{"formula": "Mn3CoIr12", "sg": "#123", "xc": "r2SCAN", "bare plasma frequency ω_pl [eV]": 4.87, "root-mean-square Fermi velocity [×10⁵ m/s]": 3.71, "ρ_0λ product [×10⁻¹⁶ Ω m²]": 8.68, "ħω_p,min [eV]": 3.90, "maximum plasma energy ħω_p [eV]": 5.28, "ρ × λ (best axis) [×10⁻¹⁶ Ω m²]": 7.49}
{"formula": "Cs5LiAs2", "sg": "#194", "xc": "r2SCAN+rVV10", "mean Bader charge on cesium atoms [e]": 0.64, "mean Bader charge on lithium atoms [e]": 0.84, "mean Bader charge on arsenic atoms [e]": -2.02}
{"formula": "C7H2NBr3", "sg": "P21/m", "xc": "r2SCAN+rVV10", "n-type DOS effective mass [mₑ]": 3.9, "conduction band effective density of states N_c at 300 K [per cm³]": 1.9e+20, "CB1–CB2 separation [eV]": 0.00, "effective mass of a hole (m*_h) [mₑ]": 2.4, "density of states effective mass of holes [mₑ]": 2.6, "300 K effective density of valence-band states N_V [per cm³]": 1.1e+20}
{"formula": "Fr2RbPuCl6", "sg": "#225", "xc": "r2SCAN+rVV10", "formation enthalpy [eV per atom]": -2.4}
{"formula": "Sr3Mg2Al4", "sg": "#12", "xc": "r2SCAN", "Sr 4d projected DOS at the Fermi level (states/eV per Sr atom)": 0.49, "Al 3p projected DOS at the Fermi level (states/eV per Al atom)": 0.57}
{"formula": "Y3Mg2Zn", "sg": "#123", "xc": "r2SCAN", "Y 4d projected DOS at the Fermi level (states/eV per Y atom)": 1.22, "Zn 3d projected DOS at the Fermi level (states/eV per Zn atom)": 0.024}
{"formula": "geversite (PtSb2)", "xc": "r2SCAN", "N(E_F) [per eV per atom]": 0.045}
{"formula": "Sr3PdBi2", "sg": "#62", "xc": "r2SCAN+rVV10", "formation enthalpy [eV per atom]": -1.0}